First-principles data

- near-interface Ge dangling bond with three Ge back-bonds at GeO2/Ge(001), in the germanium, 1.5 Å away from interface 2: HSE06 hybrid DFT (remark: one site in one model; this method failed its lab check on Si and SiC) thermodynamic transition level ε(0/-1) relative to the Ge valence band maximum 0.02 eV, depth of the (0/-1) transition level below the Ge conduction band edge 0.64 eV, (0/-1) charge transition level above the a-GeO2 VBM 3.20 eV, depth of the (0/-1) defect level below the conduction band edge of amorphous GeO2 1.99 eV
- Ge dangling bond (backed by two Ge and one O) with B in place of the Ge near the interface of Al2O3 on Ge(001), 0.8 Å beneath the top (001) surface of Ge in contact with Al2O3, interface 1: HSE06 hybrid DFT (remark: one site in one model; the defect moves or rebonds away from this site; this method missed its lab check) thermodynamic transition level ε(0/-1) relative to the Ge valence band maximum 0.41 eV, thermodynamic transition level ε(-1/-2) relative to the Ge valence band maximum 0.57 eV